Simulation summary

At the r2SCAN+SOC level, the (11-20) trigonal WSi3C4 surface [P3m1] (7.8 Å thick layer) (remark: doubtful: it includes the strain energy of another functional's geometry) shows a surface energy of 2.48 J/m².

According to DFT (PBEsol), a Co_Ru center in filled skutterudite LaRu4P12 (1 in every 8 substituted) (remark: doubtful) has a density of states within about 0.4 eV of the Fermi level of 0.174 states/eV per atom.

At the DFT (PBE) level, tetragonal ordered Sc0.75Al0.25N [I4/mmm] shows a lattice constant a of 4.456 Å and a lattice constant c of 8.773 Å.

At the DFT (PBEsol) level, the (100) rutile-type ruthenia surface (6.7 Å thick layer) shows a mean distance to the nearest neighbour of 1.907 Å, a distance between the film's outermost nuclei of 6.366 Å and a shortest distance between two atoms of 1.893 Å.

At the DFT (PBE) level, a neutral Mo_W center (site 1 of 2) in a sheet of W2MoS6 (27-atom supercell, referenced to the pure elements) shows a defect formation energy of -0.11 eV.

At the DFT (PBE) level, the (001) surface of CrB-type CaSi [Cmcm] (9.7 Å film) shows a calculated band gap of 0.00 eV.

According to hybrid DFT (HSE06), Ge3Si3N8 [P-6] has a calculated widest gap near the Fermi level of 4.872 eV and a calculated gap between filled and empty levels of 4.872 eV.

At the DFT (PBEsol) level, Sc2S3 [C2/m] shows an energy of formation of -1.97 eV per atom. As measured, Sc2S3 (Fddd) has a formation enthalpy of -1171.5 kJ/mol (298 K).